First-principles data

formula & space group & system & theory & remark & result & measured \\
\hline
Sr$_3$Ga$_3$N$_5$ & P$\bar{1}$, triclinic & - & DFT-HSE06 & - & calculated minimum direct band gap 2.56 eV & - \\
rhombohedral MnIrBr6 & R-3, rhombohedral & - & DFT-HSE06 & - & calculated band gap 0.00 eV & - \\
Ba$_2$Cu(AsO$_4$)$_2$ & C2/m, monoclinic & - & r²SCAN+U & - & calculated minimum direct band gap 2.58 eV; calculated band gap including spin-orbit coupling 2.52 eV & - \\
In2TiO5 & Pnma & - & DFT-r2SCAN & - & κ$_L$ along a at 300 K (BTE, r2SCAN) 5.29 W/(m K); lattice thermal conductivity along the b axis at 300 K (BTE, r2SCAN) 5.90 W/(m K); lattice thermal conductivity along [001] at 300 K obtained by solving the BTE with r2SCAN force constants 4.49 W/(m K); phonon MFP at 50% of cumulative κ$_L$ at 300 K from the Boltzmann transport equation with r2SCAN 50.1 nm; isotopically pure average lattice thermal conductivity at 300 K (r2SCAN, BTE) 5.24 W/(m K); proportion of heat-carrying phonon scattering due to four-phonon interactions in an r2SCAN BTE calculation at 300 K 5.8 % & - \\
Cd$_4$ZnSe$_5$ & R3m, rhombohedral & - & Boltzmann equation in r²SCAN+rVV10 & - & coherence fraction κ$_C$/(κ$_P$ + κ$_C$) at 300 K from r2SCAN BTE calculations 3.27 %; anisotropy factor κ$_{lat}$(max)/κ$_{lat}$(min) at T = 300 K from the BTE with the r2SCAN meta-GGA 1.18; lattice thermal conductivity along the least conductive direction at 300 K (BTE, r2SCAN) 3.68 W/(m K); r2SCAN BTE mode-averaged phonon linewidth normalized by frequency at 300 K 2.30 %; isotropic average of the lattice thermal conductivity tensor at 300 K (Boltzmann transport, r2SCAN meta-GGA) 4.13 W/(m K) & - \\
NiZnAl4 & I4/mcm & spin-orbit: if heavy & phonons alone in r²SCAN, at 300 K & - & phonon-limited electrical resistivity at 300 K 16.38 micro-ohm cm; electron mean free path λ (300 K) 9.6 nm & - \\
NiFe2O4 & P4122 & temperature: 300 & Boltzmann equation in the hybrid HSE06 & without scattering by spins & orientation-averaged phonon thermal conductivity at 300 K calculated with the HSE06 hybrid functional 25.1 W/(m K); LTC in the most thermally resistive direction at 300 K from the phonon Boltzmann equation at the HSE06 level 24.53 W/(m K); ratio of κ$_L$ along the most conductive direction to that along the least conductive at 300 K (Boltzmann transport, HSE06) 1.07 & NiFe2O4 (inverse spinel, Fd-3m): thermal conductivity = 3.8 W/(m K) (298 K, approximate value) \\
GeO & P2$_1$2$_1$2$_1$, orthorhombic & - & r²SCANh & - & E$_f$ -1.16 eV per atom & GeO (phase not stated): formation enthalpy = -261.9 kJ/mol (298 K) \\